1. La2Rh2Ag (P2/m): HSE12s average volume per atom 23.8 Å^3/atom